DFT results

| compound | symmetry | system | theory | remark | result |
|---|---|---|---|---|---|
| wurtzite GaN | P63mc | B on Ga's site next to interstitial N, charge +1, Cs symmetry, local vibrational mode: the 4th highest of 8 | DFT (r2SCAN) | may lie within the host's longitudinal optical band | vibrational frequency in the harmonic approximation 768 cm-1; harmonic LVM frequency (defect nitrogen as ¹⁵N instead of ¹⁴N) 767 cm-1; harmonic local-mode frequency with boron-10 substituted for the defect's boron-11 atom 783 cm-1 |
| otherwise hydrogen-terminated Si(110) surface | - | band of the umbrella of GeH3 bonded to Ge (2 modes per cell) at the reacting site after the step Ge2H6(g) → GeH3* + GeH3* (at two bonded surface atoms (bare Ge and bare Ge)), cell area 1.3 nm² | rev-vdW-DF2 | the product may have lower forms | intensity-weighted band centre (harmonic) 743 cm-1 |